With PBEsol, we obtain for NiPdSi2 [Pmn21] (under uniaxial strain of +1% in the [001] direction, other dimensions fixed) a mean distance to the nearest neighbour of 2.339 Å, a shortest distance from Pd to its first shell of neighbours of 2.335 Å and a longest distance from Pd to its first shell of neighbours of 2.802 Å.
Calculations on Al2As3In2P [R3m] ((11-20) plane strained biaxially by -2.4%, remaining dimensions unchanged) with r2SCAN yield a mean distance to the nearest neighbour of 2.618 Å, a shortest distance from P to its first shell of neighbours of 2.493 Å and a longest distance from P to its first shell of neighbours of 2.747 Å.
Calculations on PtGe [Pnma] (on the lattice of NiGe) with PBEsol yield a mean distance to the nearest neighbour of 2.386 Å and a mean distance from the Pt site to its 10 nearest neighbours of 2.551 Å.
With PBEsol, we obtain for rock-salt SnTe [Fm-3m] ((0001) plane strained biaxially by +2.25%, remaining dimensions unchanged) a mean distance to the nearest neighbour of 3.177 Å, a shortest distance from Te to its first shell of neighbours of 3.177 Å and a longest distance from Te to its first shell of neighbours of 3.206 Å.
With LDA, we obtain for AlInO6Sc2 [R3] ((0001) plane strained biaxially by +1.5%, remaining dimensions unchanged) a mean distance to the nearest neighbour of 1.979 Å, a shortest distance from Sc to its first shell of neighbours of 2.035 Å and a longest distance from Sc to its first shell of neighbours of 2.196 Å.
With PBE, we obtain for Al2BiO6Sc [R3] ((0001) plane strained biaxially by +3%, remaining dimensions unchanged) a mean distance to the nearest neighbour of 2.006 Å, a shortest distance from O to its first shell of neighbours of 1.920 Å and a longest distance from O to its first shell of neighbours of 2.401 Å.
With PBE, we obtain for In4Al4As7Sb [Pm] (+1% biaxial strain in the (001) plane, other dimensions held) a mean distance to the nearest neighbour of 2.564 Å, a shortest distance from In to its first shell of neighbours of 2.657 Å and a longest distance from In to its first shell of neighbours of 2.832 Å.
Calculations on AlC3Ta4 MAX phase ((0001) plane strained biaxially by +2.4%, remaining dimensions unchanged) with r2SCAN yield a mean distance to the nearest neighbour of 2.306 Å, a shortest distance from Ta to its first shell of neighbours of 2.195 Å and a longest distance from Ta to its first shell of neighbours of 2.279 Å.
Calculations on PbCu2 [I4/mmm] (on the lattice of MgCu2) with r2SCAN yield a mean distance to the nearest neighbour of 2.521 Å and a mean distance from the Pb site to its 14 nearest neighbours of 2.834 Å.
Calculations on SnSi2O6 [C2] (+1.6% biaxial strain in the (001) plane, other dimensions held) with PBEsol yield a mean distance to the nearest neighbour of 1.663 Å, a shortest distance from Si to its first shell of neighbours of 1.625 Å and a longest distance from Si to its first shell of neighbours of 1.637 Å.
Calculations on a sheet of BiSSbTe2 (biaxial strain ε∥ = +3%) with PBEsol yield a mean distance to the nearest neighbour of 2.976 Å, a height between the outermost atoms of 6.673 Å, a shortest distance from S to its first shell of neighbours of 2.930 Å and a longest distance from S to its first shell of neighbours of 2.991 Å.
Calculations on FeO6Pb2Ta [P4/mmm] (lattice parameters set to Ba2FeTaO6 values) with PBE yield a mean distance to the nearest neighbour of 2.158 Å and a mean distance from the Pb site to its 12 nearest neighbours of 2.912 Å.